DFT results

Crystal & Case & Theory & Remark & Result \\
\hline
SiO2 layer on Si0.75Ge0.25(110) strained to match silicon in-plane & Si dangling bond (backed by three Si, a centre of the Pb family) with added OH near the interface, at a depth of 0.8 Å in the Si0.75Ge0.25 from interface 2 & r²SCAN & one site in one model; shallow levels aren't counted; a lower structure may be missing & thermodynamically stable charge state for all Fermi levels in the Si0.75Ge0.25 gap 0.00 e \\
indium gallium oxide (amorphous, 3 In per 1 Ga) & In atom (bonded to 5 O at 2.09 to 2.23 Å), pristine structure from quench run 5 & LAK on r²SCAN geometries & such values missed their lab check, which had only other elements; a learned potential made the glass & ¹¹⁵In quadrupolar coupling constant C_Q 120 MHz \\